HCOOH adsorbed on Ir(211) already carrying 12.8 F adatoms per square nanometre, 1.09 nm² cell by optB88-vdW//rev-vdW-DF2 (remark: the same calculation in rev-vdW-DF2 missed its lab check on clean surfaces) => adsorption energy (negative if bound) -1.18 eV, change in adsorption energy from the clean surface (positive if weaker) -0.06 eV
Ru(dmbd)(CO)3 adsorbed on Ru(10-15) precovered with 5.9 CO per nm², 1.69 nm² cell, dmbd: 2,3-dimethylbutadiene by RPBE//rev-vdW-DF2 (remark: the same calculation in rev-vdW-DF2 missed its lab check on clean surfaces) => adsorption energy (negative if bound) -0.30 eV
Si(OEt)4 adsorbed on hydroxylated monoclinic HfO2(001), with 7.6 bridging OH per nm², coverage 0.95 per nm², intact by ωB97M-V//r²SCAN+rVV10 (remark: not checked against measurements) => adsorption energy (negative if bound) -1.94 eV
SiH2Cl2 adsorbed on Si-terminated NbSi2(10-12) precovered with 16.3 F per nm², 1.53 nm² cell by rev-vdW-DF2 (remark: this method missed its lab check on clean surfaces; the surface itself rearranges; the layer rearranges into a lower form than its reference; it may split as it lands; may include a further rebuilding of the surface) => adsorption energy (negative if bound) -0.38 eV
CO adsorbate on graphite(0001), coverage 0.77 per nm², intact by RPBE-D3//r²SCAN+rVV10 => adsorption energy (negative if bound) -0.14 eV
pyridine adsorbed on β-Si3N4(0001) with 6.0 Si-H and 6.0 NH per nm², coverage 0.67 per nm², intact by RPBE-D3//r²SCAN+rVV10 (remark: not checked against measurements) => adsorption energy (negative if bound) -0.52 eV
RuCl2(CO)3 adsorbed on Ru/Si-terminated CsCl-type RuSi(110) precovered with 3.1 N(CH3)2 per nm², 0.97 nm² cell by rev-vdW-DF2 (remark: this method missed its lab check on clean surfaces; the surface itself rearranges) => adsorption energy (negative if bound) -3.14 eV, change in adsorption energy from the clean surface (positive if weaker) 0.02 eV
H2 adsorbed on Si-terminated NiSi2(111) precovered with 13.0 Ni per nm², 1.15 nm² cell by optB88-vdW//rev-vdW-DF2 (remark: the same calculation in rev-vdW-DF2 missed its lab check on clean surfaces) => adsorption energy (negative if bound) -0.43 eV